DFT results

ordered AlTa₀.₅Nb₀.₅O₄ (space group Pnc2) (-0.75% biaxial strain in the (100) plane) was studied in GGA-PBEsol, where its energy relative to the unstrained cell equals 1.633 meV/atom and its mean in-plane stress, positive in tension equals -3.220 GPa.

V₂O₅ (space group P2/m) (at 5 GPa) was studied in SevenNet-l3i5 (machine-learned potential), where its enthalpy relative to the I4/mmm structure equals -150.3 meV/atom.

FeKRb₂F₆ (space group Fm3̄m) was studied in MS2, where its largest spin moment on one atom equals 4.227 μB.

Within SevenNet-l3i5+D3(BJ) (machine-learned potential), rutile SnO2 (space group P42/mnm) (+2% uniaxial strain along [001], other dimensions held) is found to have a lowest optical phonon at the zone centre (negative if imaginary) of 113.5 cm⁻¹.

ScBAlN₃ (space group P3m1) was studied in GGA-PBEsol (remark: doubtful), where its electron effective mass equals 2.37 electron masses.

Within PET-MAD-S 1.6 (machine-learned potential), ordered Nb₀.₅Ta₀.₅N (space group P6̄m2) (P-6m2 order with 25% unlike pairs) is found to have a volume of 10.8 Å³ per atom.

Within MACE-MPA-0 (machine-learned potential), Sn₂CdPbS₄ (space group C2/m) is found to have a lowest optical phonon at the zone centre (negative if imaginary) of -55.85 cm⁻¹.

As measured, GaP (F-43m) has a band gap of 2.25 eV (zincblende, 300 K). Within PBE0@PBE, GaP is found to have a calculated band gap of 2.96 eV.

Within GGA-PBE, Hg₂CdTe₃ (space group P3m1) is found to have a lattice constant a of 4.702 Å, a lattice constant c of 11.50 Å, a density of 6.761 g/cm³ and a mean distance to the nearest neighbour of 2.875 Å.

In experiments on unstrained Ga0.5In0.5Sb (alloy, F-43m), the band gap is 0.34 eV. InGaSb2 (space group P3m1) (-1% uniaxial strain along [1-100]) was studied in GGA-PBE, where its calculated band gap equals 0.00 eV.

Within PBE+D3(BJ), a sheet of In8Te2Se5S (-1.5% uniaxial strain in its plane, at right angles to a shortest lattice vector) is found to have an electron affinity of 4.17 eV.

Within PET-MAD-S 1.6 (machine-learned potential), Hg5S4Se (space group Immm) is found to have a lowest optical phonon at the zone centre (negative if imaginary) of -146.2 cm⁻¹.

TiPbO₂S (space group P4/mmm) was studied in GGA-PBEsol, where its lattice constant a equals 3.928 Å, its lattice constant c equals 4.897 Å, its density equals 7.013 g/cm³, its mean distance to the nearest neighbour equals 2.224 Å, its shortest distance from S to its first shell of neighbours equals 2.449 Å and its longest distance from S to its first shell of neighbours equals 2.449 Å.

Within rVV10, GeSiS2Se2 (space group P1) (P1 order with 58% unlike pairs) is found to have an electron effective mass of 0.78 electron masses.

ordered SnHf₀.₅Ti₀.₅O₃ (space group Pmm2) was studied in r²SCAN (remark: doubtful: it includes the strain energy of another functional's geometry), where its formation energy equals -2.61 eV per atom.

A sheet of WS2 (+1.5% uniaxial strain in its plane, at right angles to a shortest lattice vector, other dimensions held) was studied in GGA-PBE, where its energy relative to the unstrained cell equals 2.872 meV/atom and its uniaxial stress, positive in tension equals 2.078 N/m.